Sn2Ge6Se3STe4 (#6)
functional: GW (G0W0 from PBEsol)
remark: doubtful: the k-points may have missed a band edge, or a crossing of bands
computed electronic band gap: 0.36 eV

La2AgCu3As4 (C222), Ge substituting for As (site 2 of 3), 1 in 12
functional: DFT-PBEsol
D(E) averaged from about 0.4 eV below to about 0.4 eV above EF: 0.226 states/eV per atom

ScVB4(11-20) (#191), 6.0 Å thick
functional: DFT (r2SCAN)
electron work function: 4.53 eV

Mn3Rh2Pt(10-10) (#164), 3.7 Å thick
functional: PBEsol+DMFT
maximum long-time d-shell magnetic moment in the paramagnetic phase: 4.201 μ_B
largest instantaneous d-electron local moment: 4.269 μ_B

NaZnP (#194), Al at the Zn position, substituted fraction x = 1/8
functional: SevenNet-0 (machine-learned potential)
substitutional energy: -0.01 eV

TiRh2Ni (#123)
functional: DFT-PBEsol
D(E) averaged from about 0.4 eV below to about 0.4 eV above EF: 0.883 states/eV per atom

Cu2CdIn2Se5 (#1), neutral Se vacancy (site 5 of 5), simulation box of 30 atoms
functional: hybrid DFT (HSE06)
computed largest gap near EF: 1.173 eV
computed energy gap between occupied and unoccupied states: 1.173 eV

Rb2PdSe2 (#71)
functional: HSEsol
computed electronic band gap: 1.82 eV

CsCu4Se3 (#123)
functional: DFT-PBEsol
D(E) averaged from about 0.4 eV below to about 0.4 eV above EF: 0.480 states/eV per atom

CsAu2P(010) (#63), 7.2 Å thick
functional: DFT-PBEsol
IP: 3.33 eV

Mg2CuTeO6 (#1), neutral O vacancy (site 6 of 6), simulation box of 30 atoms
functional: DFT (r2SCAN)
computed largest gap near EF: 1.155 eV
computed energy gap between occupied and unoccupied states: 0.659 eV

MnCl4 (P2/c), neutral Cl vacancy (1-fold site), 30-atom cell
functional: hybrid DFT (HSE06)
computed largest gap near EF: 1.679 eV
computed energy gap between occupied and unoccupied states: 1.679 eV
net spin magnetization integrated over the cell: 19 μ_B
largest atomic spin magnetic moment: 3.718 μ_B